First-principles data

In dangling-bond defect (two In–P back bonds, one In–O) in the interfacial region of Al<sub>2</sub>O<sub>3</sub> on In-terminated InP(001), 0.5 Å into the InP from interface 1, the upper cation-terminated (001) face of InP against Al2O3, total charge 0, reaction: In• + H2 → In-H + H by HSE06 (remark: one path at one site in one model; not checked against measurements) => reaction energy ΔE<sub>r</sub> with non-interacting reactants and non-interacting products 1.77 eV
a Si dangling bond (backed by two Si and one O) near the interface of Al2O3 on Si(001), 0.6 Å into the Si from interface 2, the lower (001) face of Si against Al2O3, total charge 0, reaction: Si• + HCl → Si-Cl + H by LC-ωPBE (remark: one path at one site in one model; an end point may not be fully relaxed; not checked against measurements) => reaction energy ΔE<sub>r</sub> with non-interacting reactants and non-interacting products 0.28 eV
Si3≡Si• dangling bond near the SiO<sub>2</sub>/Si(001) interface, model 3, 0.8 Å into the Si from interface 2, total charge 0, reaction: Si• + HF → Si-F + H by HISS (remark: one path at one site in one model; not checked against measurements) => reaction energy ΔE<sub>r</sub> with non-interacting reactants and non-interacting products 0.34 eV
Si<sub>0.5</sub>Ge<sub>0.5</sub>(001)/SiO<sub>2</sub> interface with Si<sub>0.5</sub>Ge<sub>0.5</sub> pseudomorphically strained to Si, Si dangling bond (backed by two Si and one Ge, a centre of the Pb family) near the interface, 0.9 Å into the Si0.5Ge0.5 from interface 1, total charge 0, reaction: Si• + HF → Si-F + H by RPBE (remark: one path at one site in one model; an end point may not be fully relaxed; not checked against measurements) => reaction energy ΔE<sub>r</sub> with non-interacting reactants and non-interacting products 0.58 eV